Simulation summary

compound & space group & method & bulk modulus [GPa] \\
\hline
Hf$_{4}$VC$_{5}$ & I4/mmm, No. 139 & PET-MAD-S 1.6 (machine-learned potential) & 231 \\
TiIr2In & I4/mmm & PET-OMat-S (machine-learned potential) & 206 \\
Y$_{4}$SnTe$_{4}$ & C2/m, No. 12 & PET-OMat-S (machine-learned potential) & 35 \\
FePd$_{2}$Cu & I4/mmm, No. 139 & DFT (PBEsol) & 192 \\
SrCuCrAs$_{2}$ & I-4m2, No. 119 & DFT (PBEsol) & 64 \\
BaAg$_{3}$In$_{4}$ & P4/mmm, No. 123 & DFT (PBEsol) & 55 \\
Ta10IrPd & P-1 & SevenNet-0 (machine-learned potential) & 205 \\
HfTaS3Se & Pm & rVV10 & 42 \\